At the HSE06 level, Be on Si's site in 4H-SiC [P63mc] (4H polytype, charge -1, spin 1/2, on the hexagonal site of Si, about Cs symmetry, nucleus: Si with 4 C at 1.85 to 1.90 Å, 1.85 Å from the atom with the most spin, mean of 2 alike) shows a net spin on the atom (in its Voronoi cell) of 0.005 electrons, a net s spin on the atom (in its PAW sphere) of -0.003 electrons, a net p spin on the atom (in its PAW sphere) of -0.006 electrons and a net d spin on the atom (in its PAW sphere) of 0.009 electrons. According to HSE06, the (Hf_{Si} + Si_{N}) complex in β-Si3N4 [P63/m] (charge -2, spin 1/2, on the N site with 3 Si at a mean 1.74 Å, about C1 symmetry, nucleus: Hf with 4 N at 2.07 to 2.93 Å, part of the defect, 2.78 Å from the atom with the most spin) has a net spin on the atom (in its Voronoi cell) of 0.168 electrons, a net s spin on the atom (in its PAW sphere) of 0.002 electrons, a net p spin on the atom (in its PAW sphere) of 0.005 electrons and a net d spin on the atom (in its PAW sphere) of 0.107 electrons. According to DD-PBE0 on HSE06 geometries, C on O's site next to Cl on O's site in monoclinic ZrO2 [P21/c] (charge -2, spin 1/2, on the O site with 4 Zr at a mean 2.21 Å and the O site with 3 Zr at a mean 2.09 Å, about C1 symmetry, nucleus: Zr with 7 O at 2.02 to 2.31 Å, 3.27 Å from the atom with the most spin) has a net spin on the atom (in its Voronoi cell) of 0.021 electrons. According to DD-PBE0 on HSE06 geometries, Ti_{Hf} in ferroelectric orthorhombic HfO2 (charge +2, spin 1, about C1 symmetry, nucleus: Hf with 7 O at 2.09 to 2.21 Å, 2.17 Å from the atom with the most spin) (remark: a lower, rearranged state exists; the electron may be partly the host's own) has a net spin on the atom (in its Voronoi cell) of -0.011 electrons.